Computed values

With r2SCAN+rVV10, we obtain for polar orthorhombic (Pca21) ZrO2 with uncompensated vacancies on 3.12% of the O sites (stress-free, Zr32O62 cell) a volume per cation of 33.77 Å³ and a mean anion polar displacement (fluorite reference) of 0.306 angstrom. Calculations on wurtzite AlN with Be on 4.17% of the cation sites and Hf on 4.17% of the cation sites (stress-free, one quasi-random Al44Be2Hf2N48 cell) with r2SCAN+rVV10 yield a volume per cation of 20.88 Å³, a ratio of the c to the a lattice parameter of 1.594 and an average internal parameter u of 0.3826. Calculations on polar Pca2₁ ZrO$_2$ containing Ba on 3.12% of cation sites together with compensating O-site vacancies on 1.56% of O sites ((001)-oriented film at +3% epitaxial strain, biaxial, one Zr$_{31}$BaO$_{63}$ special quasirandom structure, uniform switching through the Pbcm phase, oxygen ions passing through the cation planes) with r2SCAN+rVV10 yield a V$_{TS}$ per cation of 34.46 Å³ and a calculated band gap (at the transition state) of 3.25 eV. With r2SCAN+rVV10, we obtain for Ga$_{0.75}$Sc$_{0.25}$N (wurtzite), Y content 8.33% of cation sites (cell and ions relaxed to zero stress, single Ga$_{32}$Sc$_{12}$Y$_4$N$_{48}$ SQS cell) a volume per cation of 24.92 Å³, a ratio of the c to the a lattice parameter of 1.563 and an average internal parameter u of 0.3889. Calculations on sphalerite-structure Ga$_{0.75}$Sc$_{0.25}$N:In (8.33 at.% of cations) (cell and ions relaxed to zero stress, single Ga$_{32}$Sc$_{12}$In$_4$N$_{48}$ SQS cell) with r2SCAN+rVV10 yield a volume per cation of 24.70 Å³. Calculations on the rock-salt phase of GaN containing 12.5 at.% Mg (cation basis) with a compensating N-site vacancy fraction of 4.17% (cell and ions relaxed to zero stress, single Ga$_{42}$Mg$_6$N$_{46}$ SQS cell) with r2SCAN+rVV10 yield a volume per cation of 19.04 Å³. Calculations on Nb-substituted orthorhombic Pca2_1 ZrO$_2$ (Nb on 12.5% of cation sites) compensated by vacancies on 3.12% of cation sites (stress-free, one Zr$_{27}$Nb$_4$O$_{64}$ SQS, homogeneous ferroelectric reversal, oxygen shifting across the cation planes via the Pbcm phase) with r2SCAN+rVV10 yield a V$_{TS}$ per cation of 32.80 Å³ and a calculated band gap (at the transition state) of 3.45 eV. With r2SCAN+rVV10, we obtain for Pca2₁ Hf$_{0.5}$Zr$_{0.5}$O$_2$ with 6.25% Ge on the cation sites (film orientation (111), +1% biaxial strain, single quasi-random Hf$_{15}$Zr$_{15}$Ge$_2$O$_{64}$ supercell, lowest unconstrained path located for switching 32 formula units) (remark: the saddle is unconfirmed) a V$_{TS}$ per cation of 33.72 Å³ and a calculated band gap (at the transition state) of 4.68 eV. With r2SCAN+rVV10, we obtain for wurtzite Al0.83Sc0.17N with La on 12.5% of the cation sites (stress-free, one quasi-random Al34Sc8La6N48 cell) a volume per cation of 24.13 Å³, a ratio of the c to the a lattice parameter of 1.557 and an average internal parameter u of 0.3902. With r2SCAN+rVV10, we obtain for tetragonal Hf$_{0.5}$Zr$_{0.5}$O$_2$ (P42/nmc) (epitaxially strained to the (011) plane of the polar phase at -1% biaxial strain, in its own lowest-energy orientation, single Hf$_{16}$Zr$_{16}$O$_{64}$ SQS) a volume per cation of 33.16 Å³ and an average biaxial film stress σ$_f$ (compressive negative) of -1.5 GPa. With r2SCAN+rVV10, we obtain for wurtzite AlN:Zr with 6.25% cation-site substitution and 2.08% of cation sites vacant for charge compensation (zero stress, one Al$_{44}$Zr$_3$N$_{48}$ SQS supercell, coherent switching path through the planar layered-hexagonal structure) a V$_{TS}$ per cation of 20.19 Å³, a c/a (TS) of 1.298 and a calculated band gap (at the transition state) of 3.17 eV. Calculations on polar orthorhombic (Pca21) ZrO2 with Ge on 6.25% of the cation sites (clamped to the polar phase's (001) plane at 0% biaxial strain, in its own lowest orientation, one quasi-random Zr30Ge2O64 cell) with r2SCAN+rVV10 yield a volume per cation of 33.84 Å³ and an average biaxial film stress σ$_f$ (compressive negative) of 0.0 GPa.